Formula; Theory; Remark; E_b of the adatom relative to the free atom (negative = bound) [eV]
a single Co adatom on one layer of pseudomorphic Ni on Cu(100); RPBE; "the same calculation in r2SCAN+rVV10 missed its lab check on metal adatoms; the added element's arrangement is assumed"; -3.875
adsorbed Cu monomer on Ru(0001) with a quarter monolayer of Cu alloyed into the top layer; r2SCAN+rVV10; "this method missed its lab check on metal adatoms; the slab's magnetism may be an artefact; the added element's arrangement is assumed"; -3.550
single phosphorus atom on the (110) face of molybdenum; RPBE; not checked against measurements; -5.375
single Cu adatom on W(110) with Mg in a quarter of its top layer; DFT-PBEsol; "the same calculation in r2SCAN+rVV10 missed its lab check on metal adatoms; the added element's arrangement is assumed"; -4.100